With DFT-PBE, we obtain for WTiSeS (P3m1, No. 156) a near-Fermi-level density of states (DOS, window half-width ≈ 0.4 eV) of 0.716 states/eV per atom, a G_Hill of 87.26 GPa, a polycrystalline Young's modulus (Hill) of 220.9 GPa, a C11 of 225.9 GPa, a C12 of 101.1 GPa and a C13 of 118.7 GPa.
With vdW-DF-cx, we obtain for SnMgAg2Y2 (P3m1, No. 156) ((1,1) superlattice) a computed band gap of 0.00 eV.
Calculations on a nanosheet of GaS (bilayer, parallel stacking, S over S) with HSE06@PBE yield a computed minimum vertical band gap of 3.310 eV.
With DFT (r2SCAN), we obtain for Fe4NiPtB6 (Amm2) (1 + 1 superlattice) a maximum local spin moment of 1.593 Bohr magnetons.
With DFT-PBEsol, we obtain for Mg2SeS (P4/mmm, No. 123) ((1,1) superlattice) a computed band gap of 2.12 eV.
Calculations on Li2TaNbO6 (R3) (2 + 2 superlattice) with DFT-PBEsol (remark: doubtful) yield an effective mass of electrons of 1.44 mₑ.
With DFT-PBE, we obtain for RhPdCu6N2 (P4/mmm, No. 123) ((2,2) superlattice) (remark: doubtful) a near-Fermi-level density of states (DOS, window half-width ≈ 0.4 eV) of 0.416 states/eV per atom.
With DFT-PBEsol, we obtain for NbTaAsP (Imm2, No. 44) ((1,1) superlattice) a D_calc of 9.681 g/cc, a mean distance to the closest neighbouring atom of 2.538 Å, a cell parameter a of 3.346 Å, a lattice constant b of 3.404 Å, a unit-cell edge length c of 11.44 Å and a mean bond length at the Nb site for 6-fold coordination of 2.560 Å.